r2SCAN+rVV10 run on orthorhombic Ra₂GaSbS₅ (Pnma, No. 62), (011) surface finished: γ_surf = 0.4 J/m^2
r²SCAN run on VMn2NiAs2 (Pmc21) finished: largest local moment = 3.87 μ_B, magnetic polarization J = 0.00 T, magnitude of the spin polarisation P at the Fermi energy = 0.00 %